When a Ge atom occupying an Al lattice site complexed with a Ca atom occupying an Al lattice site in AlN (charge -1, spin 1/2, about C1 symmetry, nucleus: Al with 4 N at 1.88 to 1.90 Å, 5.15 Å from the atom with the most spin) is calculated with DD-PBE0 on HSE06 geometries (remark: this charge is never the stable one; the isotropic part lacks core polarization), the isotropic ²⁷Al hyperfine coupling a is 14.6 MHz and the axial ²⁷Al hyperfine coupling b (A∥ = a + 2b) is 0.54 MHz.
We ran PBEsol on HSE06 geometries on a S atom occupying an O lattice site in HfZrO4 in Pc, No. 7 (ferroelectric orthorhombic phase with alternating (001) planes of Hf and Zr, q = -1, S = 1/2, at the O site neighboring 1 Hf and 2 Zr at 2.11 Å on average, near-C1 symmetry) and found that its net spin on all the Hf atoms is 0.12 electrons, its net spin on all the O atoms is 0.30 electrons, its net spin on all the S atoms is 0.01 electrons and its net spin on all the Zr atoms is 0.57 electrons.
When an unsupported 8-cation-layer (101) slab cleaved from ferroelectric o-ZrO2 (Pca21) (c is the polar axis, O adatoms bound as peroxide, 1 per 37 Å² on each surface) is calculated with r²SCAN+rVV10 (remark: not checked against measurements; it may have no barrier to the lower form; only metastable), the mean bond length in cation layer 1 (counted from the polarization's positive face) is 2.086 Å, the mean bond length in cation layer 2 (counted from the polarization's positive face) is 2.123 Å, the mean bond length in cation layer 3 (counted from the polarization's positive face) is 2.138 Å, the mean bond length in cation layer 4 (counted from the polarization's positive face) is 2.125 Å, the mean bond length in cation layer 5 (counted from the polarization's positive face) is 2.126 Å and the mean bond length in cation layer 6 (counted from the polarization's positive face) is 2.138 Å.
When an In atom (bonded to 6 O; to 7 O without the defect; 3.52 Å from the defect) at interstitial H (charge -1; as H on metal; nearest metals Zn at 1.7 Å, Zn at 1.7 Å, In at 3.2 Å, In at 3.2 Å and Zn at 3.5 Å) in amorphous In-Ga-Zn-O (In:Ga:Zn = 2:1:2) is calculated with LAK on r²SCAN geometries (remark: such values missed their lab check, which had only other elements; a learned potential made the glass; usually not the lowest form at this charge), the quadrupole coupling C_Q of ¹¹⁵In is -192 MHz.
We ran HSE06 ΔSCF on a Si atom (bonded to 1 H at 1.48 Å, 2 N at 1.73 to 1.75 Å and 1 Si at 2.41 Å; bonded to the added H; 0.2 Å into the amorphous Si3N4 from the interface) at interstitial H (charge -1; 0.8 Å into the Si from the interface) in a stack of Si3N4 on (001)-oriented Si (remark: atoms' shifts narrowly missed their lab check; one small model of the interface; the frozen core made Si's shifts 12% too large in test molecules) and found that its core-level Si 2p binding-energy shift (relative to the same atom without the defect) is -1.27 eV.
When a Ga-site vacancy complexed with a Te atom occupying a P lattice site in GaP (charge -1, spin 1/2, about Cs symmetry, nucleus: Ga with 4 P at 2.33 to 2.39 Å, 5.88 Å from the atom with the most spin, mean of 2 alike) is calculated with HSE06, the net spin on the atom (in its Voronoi cell) is 0.009 electrons, the net s spin on the atom (in its PAW sphere) is 0.001 electrons, the net p spin on the atom (in its PAW sphere) is 0.007 electrons and the net d spin on the atom (in its PAW sphere) is 0.002 electrons.
We ran rev-vdW-DF2 on the surface reaction CH2C(O)CHCO(ads) + O(ads) → CHC(O)CHCO(ads) + OH(ads) on Rh(100) (remark: this method missed its lab check) and found that its activation barrier from the separately adsorbed reactants is 1.29 eV.
When a P-on-In antisite defect complexed with a Mg atom occupying an In lattice site in InP (lowest-energy structure taken separately for each charge) is calculated with HSE06, the change in formation energy at a hydrostatic volume change of -1.5% (charge -1, Fermi level at the valence band top) is -104 meV, the change in formation energy at -2% biaxial strain in the (001) plane in the most favourable orientation (charge -1, Fermi level at the valence band top) is -225 meV, the change in formation energy at -1% strain under uniaxial stress along [110] in the most favourable orientation (charge -1, Fermi level at the valence band top) is -118 meV and the change in formation energy at +1% strain under uniaxial stress along [110] in the most favourable orientation (charge -1, Fermi level at the valence band top) is -40 meV.
When a Ga atom (bonded to 5 O at 1.86 to 2.09 Å) in amorphous In-Ga-Zn oxide (In:Ga:Zn = 2:3:1) (defect-free, quenched sample 8) is calculated with r²SCAN with semicore states (remark: such values missed their lab check; a learned potential made the glass), the quadrupole coupling C_Q of ⁷¹Ga is -21.2 MHz.
We ran PBE0-D3(BJ)/SMD//B3LYP-D4 on the aqueous cleavage of the Si-O bond of Si(OH)2-O in the ring Si(OH)2O(SiH2O)4 (a cluster model of SiO2) by HF2⁻ with NH4⁺ (associative reaction path, 1 M etchant as a preformed complex, 3 added explicit waters) (remark: this method missed its lab check) and found that its Gibbs energy of the reactant complex relative to the separated reactants (25 °C) is 2.9 kJ/mol, its Gibbs energy of the first transition state relative to the separated reactants (Si-F forms, 25 °C) is 45.7 kJ/mol, its Gibbs energy of the first intermediate relative to the separated reactants (adduct, 25 °C) is 26.3 kJ/mol, its Gibbs energy of the second intermediate relative to the separated reactants (adduct, 25 °C) is 33.5 kJ/mol, its Gibbs energy of the third transition state relative to the separated reactants (Si-O breaks, 25 °C) is 43.5 kJ/mol and its Gibbs energy of the product complex relative to the separated reactants (25 °C) is 8.9 kJ/mol.
When hexagonal CdS in P63mc, No. 186 (wurtzite phase, under uniaxial tensile stress in the [10-10] direction) is calculated with r2SCAN, the distance between the Cd-S neighbours that the load stretches most (at 12.5% tensile strain) is 2.639 Å, the distance between the Cd-S neighbours that the load stretches most (at 15% tensile strain) is 2.673 Å, the distance between the Cd-S neighbours that the load stretches most (at 17.5% tensile strain) is 2.714 Å, the distance between the Cd-S neighbours that the load stretches most (at 19.4% tensile strain) is 2.752 Å, the distance between the Cd-S neighbours that the load stretches most (at 20% tensile strain) is 2.754 Å and the distance between the Cd-S neighbours that the load stretches most (at 20.3% tensile strain) is 2.759 Å.
We ran rev-vdW-DF2 on the reaction Ni(CH2CHCH2)2* → Ni(CH2CHCH2)(CH2CCH2)* + H* on Ni-terminated δ-Ni2Si(100) (axes b < a < c) precovered with 2.9 N(CH3)2 per nm² (supercell area of 1.05 nm²) (remark: the layer rearranges into a higher form than its reference, and a lower one may exist) and found that its C-H distance in the transition state (breaking bond) is 1.52 Å, its magnitude of the transition state's imaginary frequency (rigid slab) is 828 cm-1, its net Bader charge on the adsorbate in the transition state is -0.45 e and its zero-point correction to the forward barrier is -0.14 eV.
We ran r²SCAN with half a core hole on an O atom (neighbours In at 2.09 Å (which has 6 O), In at 2.12 Å (6 O), In at 2.16 Å (6 O), In at 2.26 Å (6 O)) in In2O3 (amorphous) (melt-quench model no. 6, without defects, 1 eV smearing, energy calibration from the experimental ZnO peak position) (remark: such values missed their lab check; a learned potential made the glass) and found that its onset of the O K-edge absorption (where the cross-section reaches 0.25 Mb) is 531.79 eV, its centroid of the O K-edge absorption (over 528 to 548 eV) is 538.63 eV, its peak energy of the O K-edge absorption (1st of 2 peaks) is 533.4 eV and its peak energy of the O K-edge absorption (2nd of 2 peaks) is 540.4 eV.
We ran r²SCAN with a full core hole on an O atom (of a hydroxyl; neighbours Zn at 2.10 Å (which has 4 O), In at 2.21 Å (5 O), In at 2.28 Å (5 O); H at 1.007 Å; 1.01 Å from the defect) at interstitial H (charge +1; as a hydroxyl; nearest metals Ga at 2.5 Å, Zn at 2.6 Å, In at 2.7 Å, Zn at 2.8 Å and In at 3.0 Å) in amorphous In-Ga-Zn oxide (In:Ga:Zn = 2:1:1) (1 eV broadening, energy scale calibrated to ZnO's measured peak) (remark: such values missed their lab check; a learned potential made the glass; includes a lasting rearrangement of the glass) and found that its onset of the O K-edge absorption (where the cross-section reaches 0.25 Mb) is 532.82 eV, its centroid of the O K-edge absorption (over 528 to 548 eV) is 539.58 eV, its peak energy of the O K-edge absorption (1st of 3 peaks) is 534.2 eV, its peak energy of the O K-edge absorption (2nd of 3 peaks) is 540.0 eV and its peak energy of the O K-edge absorption (3rd of 3 peaks) is 545.9 eV.
We ran RPBE on r²SCAN geometries on a single interstitial Si atom in a-Ta36Si14N50 (atom relaxed after insertion at the largest voids, unweighted mean over sites) (remark: the same calculation in r2SCAN missed its lab check; a learned potential made the glass; some hops don't start from their lowest state; the glass settled further at some sites; an estimate, as the glass settled further at some sites; single hops understate the barrier to diffusion) and found that its solution energy at the easiest hop's saddle (against bulk Si) is 1.87 eV.
When layered hexagonal GaN co-doped with 8.33 cat% Li and 16.7 cat% Hf, held flat (cell and ions relaxed to zero stress, single Ga36Hf8Li4N48 SQS cell) is calculated with r²SCAN+rVV10, the effective coordination number of Ga is 3.8, the mean bond length of Ga is 1.970 Å, the effective coordination number of Hf is 4.5, the mean bond length of Hf is 2.088 Å, the effective coordination number of Li is 4.3 and the mean bond length of Li is 2.110 Å.